Simulation summary

formula; space group; system; theory; remark; result; measured
Cs2PdCuCl6; I4/mmm; -; LDA; -; near-Fermi-level density of states (DOS, window half-width ≈ 0.4 eV) 0.360 states/eV per atom; -
Sc8Zr2ZnIn; #139; -; HSE06; -; near-Fermi-level density of states (DOS, window half-width ≈ 0.4 eV) 0.996 states/eV per atom; -
NiGe2; Fm-3m; -; LDA; doubtful; near-Fermi-level density of states (DOS, window half-width ≈ 0.4 eV) 0.320 states/eV per atom; -
Hf2ZrGa3Al6; #69; 2 GPa; PBEsol; -; near-Fermi-level density of states (DOS, window half-width ≈ 0.4 eV) 0.310 states/eV per atom; -
MnNi4; I4/m; -; LDA; -; "near-Fermi-level density of states (DOS, window half-width ≈ 0.4 eV) 1.604 states/eV per atom; DOS spin polarization near E_F -4.67 %; largest local magnetic moment (spin contribution) 2.800 μ_B"; Ni0.8Mn0.2 (alloy): ordered moment 0.98 μB (for Mn, 96 K, in 20 kOe field, neutron diffuse scattering)
Sc2HfIn3; P4/mmm; -; HSE06; doubtful: the cells may be in different spin or electronic states, so their differences needn't come from the stated change; near-Fermi-level density of states (DOS, window half-width ≈ 0.4 eV) 0.616 states/eV per atom; -
TiNi2; #227; -; vdW-DF-cx; -; near-Fermi-level density of states (DOS, window half-width ≈ 0.4 eV) 1.386 states/eV per atom; -
CoAs; #62; -; PBEsol; -; "near-Fermi-level density of states (DOS, window half-width ≈ 0.4 eV) 0.566 states/eV per atom; maximum zone-centre phonon frequency ω_max of the modelled cell 308.3 1/cm"; -
AgSbSe3; #63; -; PBEsol; -; near-Fermi-level density of states (DOS, window half-width ≈ 0.4 eV) 0.295 states/eV per atom; -
BaPdZnSi; #160; -; optPBE-vdW; -; near-Fermi-level density of states (DOS, window half-width ≈ 0.4 eV) 0.576 states/eV per atom; -
Co2Al3Si; Pn-3m; -; GAM; -; "near-Fermi-level density of states (DOS, window half-width ≈ 0.4 eV) 0.641 states/eV per atom; shear modulus (VRH average) 46.50 GPa; modulus of elasticity (Hill average) 125.8 GPa; maximum zone-centre phonon frequency ω_max of the modelled cell 403.9 1/cm; energy relative to the composition-weighted average of CoSi2 and CoAl2 in their Fm-3m forms 30.69 meV atom⁻¹; Poisson's ratio ν_H in the Hill approximation 0.352"; -
ordered In0.5Al1.5BAs3; #156; at the lattice parameters of InAl3B2P6; N12; -; near-Fermi-level density of states (DOS, window half-width ≈ 0.4 eV) 0.084 states/eV per atom; -
ZrFePt2; #12; -; SCAN+rVV10; -; "near-Fermi-level density of states (DOS, window half-width ≈ 0.4 eV) 0.447 states/eV per atom; DOS spin polarization near E_F -48.94 %; largest local magnetic moment (spin contribution) 2.733 μ_B"; -
ordered Ba1.5Ca2.5Cd; #1; -; r2SCAN; -; "near-Fermi-level density of states (DOS, window half-width ≈ 0.4 eV) 1.082 states/eV per atom; maximum zone-centre phonon frequency ω_max of the modelled cell 144.4 1/cm; energy relative to the composition-weighted average of Ca4Cd and Ba4Cd in their I4/m forms 33.07 meV atom⁻¹"; -
Nb5WC3N3; #156; -; r2SCAN; -; near-Fermi-level density of states (DOS, window half-width ≈ 0.4 eV) 0.346 states/eV per atom; -
Sc4NbV3Si4; I-42m; -; PBEsol+SOC; -; "near-Fermi-level density of states (DOS, window half-width ≈ 0.4 eV) 0.863 states/eV per atom; largest local magnetic moment (spin contribution) 0.040 μ_B"; -
VPd3; Fmmm; -; PBEsol+SOC; -; "near-Fermi-level density of states (DOS, window half-width ≈ 0.4 eV) 0.935 states/eV per atom; largest local magnetic moment (spin contribution) 0.493 μ_B; magnitude of the largest atomic orbital magnetic moment 0.009 μ_B"; -
YSc2Rh3Ni6; #12; -; r2SCAN; -; "near-Fermi-level density of states (DOS, window half-width ≈ 0.4 eV) 0.748 states/eV per atom; DOS spin polarization near E_F -39.44 %; maximum zone-centre phonon frequency ω_max of the modelled cell 269.4 1/cm; largest local magnetic moment (spin contribution) 0.587 μ_B; energy relative to the composition-weighted average of ScRhNi2 and YRhNi2 in their P4/mmm forms 7.194 meV atom⁻¹"; -
SrSnAs; #11; -; BLYP; -; near-Fermi-level density of states (DOS, window half-width ≈ 0.4 eV) 0.415 states/eV per atom; -
C3GeSi10; #160; -; mTASK; -; near-Fermi-level density of states (DOS, window half-width ≈ 0.4 eV) 0.078 states/eV per atom; -
ordered TlOCl0.5I0.5; #25; -; LDA; -; near-Fermi-level density of states (DOS, window half-width ≈ 0.4 eV) 0.153 states/eV per atom; -
W3Ta2Mo7; Immm; -; SG4; -; "near-Fermi-level density of states (DOS, window half-width ≈ 0.4 eV) 0.486 states/eV per atom; energy relative to the composition-weighted average of WMo3 and WTa3 in their Fm-3m forms -85.22 meV atom⁻¹"; -
ordered CoAl0.75Ga0.25Ge; #107; -; AM05; -; "near-Fermi-level density of states (DOS, window half-width ≈ 0.4 eV) 0.507 states/eV per atom; DOS spin polarization near E_F 5.77 %; largest local magnetic moment (spin contribution) 0.360 μ_B"; -
TiSe; #194; -; LDA; -; near-Fermi-level density of states (DOS, window half-width ≈ 0.4 eV) 0.623 states/eV per atom; -
ordered NbAs0.125P0.875; #35; -; r²SCAN+rVV10; -; near-Fermi-level density of states (DOS, window half-width ≈ 0.4 eV) 0.222 states/eV per atom; -
CrNi5; Cmmm; -; LDA+SOC; -; "near-Fermi-level density of states (DOS, window half-width ≈ 0.4 eV) 1.526 states/eV per atom; largest local magnetic moment (spin contribution) 0.732 μ_B; magnitude of the largest atomic orbital magnetic moment 0.007 μ_B"; -
NbSn3S8; P-3m1; -; r²SCAN+D3(BJ); -; near-Fermi-level density of states (DOS, window half-width ≈ 0.4 eV) 0.287 states/eV per atom; -
Cd2Gd2NiPtGe4; #21; -; r2SCAN; -; "near-Fermi-level density of states (DOS, window half-width ≈ 0.4 eV) 0.272 states/eV per atom; DOS spin polarization near E_F -4.57 %; largest local magnetic moment (spin contribution) 7.129 μ_B; energy relative to the composition-weighted average of CdGdPtGe2 and CdGdNiGe2 in their I-4m2 forms -4.480 meV atom⁻¹"; -
Ti2Cr2CN; #74; -; r2SCAN; -; "near-Fermi-level density of states (DOS, window half-width ≈ 0.4 eV) 0.457 states/eV per atom; maximum zone-centre phonon frequency ω_max of the modelled cell 673.9 1/cm; energy relative to the composition-weighted average of TiCrN and TiCrC in their P4/nmm forms -6.857 meV atom⁻¹"; -
Hf2Ta3VC6; #156; -; r2SCAN; -; near-Fermi-level density of states (DOS, window half-width ≈ 0.4 eV) 0.291 states/eV per atom; -
LiLuAg; #189; -; r2SCAN; -; "near-Fermi-level density of states (DOS, window half-width ≈ 0.4 eV) 0.692 states/eV per atom; maximum zone-centre phonon frequency ω_max of the modelled cell 376.4 1/cm"; -
ZrTi5C6; #123; -; rMS-RPBEl; -; near-Fermi-level density of states (DOS, window half-width ≈ 0.4 eV) 0.148 states/eV per atom; -